Simulation summary

With r2SCAN, we obtain for Sr4CuSn8 (Pmm2) a g(EF) of 0.52 per eV per atom.
With r2SCAN, we obtain for VMnNi2 (#123) an average QTAIM charge of V of 0.96 e, an average QTAIM charge of Mn of 0.27 e and an average QTAIM charge of Ni of -0.61 e.
With r2SCAN, we obtain for SrPt2Cu3 (#191) a n(Pt 5d) per atom summed over filled states of 9.4, an EF-referenced center of mass of the occupied Pt 5d partial DOS of -2.74 eV, a n(Cu 3d) per atom summed over filled states of 9.8 and an EF-referenced center of mass of the occupied Cu 3d partial DOS of -2.56 eV.
With r2SCAN+rVV10, we obtain for Rb3Ag2MgBr9 (#164) an unscreened Drude ħω_p of 1.35 eV, a lowest unscreened intraband plasma energy over electric-field directions of 1.03 eV, a lowest plasmon energy of 1.68 eV, an optical transparency window width ΔE above the plasmon of 0.12 eV, a fraction of incident sunlight absorbed by an opaque specimen of 73 % and a visible transmittance T_vis at a film thickness of 10 nm of 89 %.
With r2SCAN, we obtain for Sr2Au4InGe3 (#115) a n(Au 5d) per atom summed over filled states of 9.6, an EF-referenced center of mass of the occupied Au 5d partial DOS of -5.03 eV, a n(In 5s) per atom summed over filled states of 1.4, an EF-referenced center of mass of the occupied In 5s partial DOS of -5.61 eV, a n(In 5p) per atom summed over filled states of 2.3 and an EF-referenced center of mass of the occupied In 5p partial DOS of -3.29 eV.
Calculations on KAgHgSe2 (#12) with r2SCAN+rVV10 yield a first-neighbor distance r(Hg–Se) of 2.55 Å, a first-neighbor distance r(Ag–Se) of 2.62 Å and a first-neighbor distance r(K–Se) of 3.22 Å.
Calculations on Lu3Ir2Ge3 (#63) with r2SCAN yield a ⟨V_Bader⟩(Lu) of 14.7 Å3, a ⟨V_Bader⟩(Ir) of 24.4 Å3 and a ⟨V_Bader⟩(Ge) of 19.8 Å3.
With r2SCAN, we obtain for Sr5InGa5 (P-6m2) a plasma frequency ωp of 2.56 eV, a Fermi velocity vF (rms) of 3.45 ×10⁵ m/s, a bulk resistivity × electron mean free path of 29.3 ×10⁻¹⁶ Ω m², a smallest intraband plasma frequency of 2.44 eV, a largest principal plasma frequency of 2.78 eV and a resistivity scaling figure of merit ρλ for the best axis of 26.4 ×10⁻¹⁶ Ω m².